Simulation summary

| crystal | system | theory | remark | result |
|---|---|---|---|---|
| hydrogen-terminated silicon (110) with one hydrogen atom on each outermost silicon atom | O atom (bonded to Ru; one of 2 alike) of intact adsorbed RuO4, 0.80 nm⁻² coverage | r2SCAN on r2SCAN+rVV10 geometries | at best metastable, as a reacted form is lower; a bond of the surface opens | ground-state q$_{Bader}$(O) -0.61 e |
| 4H-silicon carbide | As$_{Si}$-Al$_{Si}$, 4H polytype, charge 0, on the Si site with 4 C at 1.89 to 1.90 Å and the Si site with 4 C at 1.88 to 1.89 Å, atom: C with 2 Si at 1.87 Å, 1 As at 1.89 Å and 1 Al at 1.99 Å, 1.9 Å from the defect | HSE06 ΔSCF on r2SCAN geometries | such values missed their lab check | C 1s XPS chemical shift vs. the equivalent site in the defect-free crystal 0.11 eV; ΔE$_{B}$(C 1s) relative to the perfect-crystal C site average 0.14 eV |